GGA-PBEsol predicts that NiAs-type MoN in P6$_3$/mmc, no. 194 has a density of 9.245 g cm⁻³, a mean nearest-neighbour (NN) spacing of 2.155 Å, a lattice constant a of 2.897 Å, a c lattice constant of 5.432 Å and a ⟨d⟩ from the Mo site to its 6 NNs of 2.155 Å. In experiments on MoN (phase not stated), the density is 9.18 g/cm³.

GGA-PBEsol predicts that C$_3$Si$_5$ in Amm2, no. 38 has a density of 2.996 g cm⁻³, a mean nearest-neighbour (NN) spacing of 1.827 Å, a lattice constant a of 2.828 Å, a unit-cell parameter b of 7.002 Å, a c lattice constant of 9.878 Å and a ⟨d⟩ from the C site to its 4 NNs of 1.833 Å.

GGA-PBEsol gives VPd3 in Pm-3m a density of 10.88 g cm⁻³, a mean nearest-neighbour (NN) spacing of 2.713 Å, a lattice constant a of 3.837 Å and a ⟨d⟩ from the Pd site to its 12 NNs of 2.713 Å.

GGA-PBEsol gives Ca$_2$ZnF$_6$ in Immm, no. 71 a density of 3.908 g cm⁻³, a mean nearest-neighbour (NN) spacing of 2.222 Å, a lattice constant a of 3.764 Å, a unit-cell parameter b of 5.287 Å, a c lattice constant of 11.08 Å and a ⟨d⟩ from the Zn site to its 8 NNs of 2.216 Å.